Crystal  Space group  System  Theory  Result
tetragonal BTO  -  -  PW91  relative energy E_rel (reference: Amm2 structure) 1.80 meV per atom
HfZr2S5Se  P3m1  -  PET-OMat-S+D3(BJ) (machine-learned potential)  V/N 22.2 Å³/atom
WMoSe₂Te₂  P6̄m2  (0001) plane strained biaxially by +0.5%  LDA (VWN)  theoretical direct band gap 0.381 eV
TaMo₃S₈  Imm2  uniaxial strain ε = -1% along [001]  PBE+D3(BJ)  largest S–ligand distance in the first coordination shell 2.434 angstrom; mean transverse strain ε_trans 0.182 %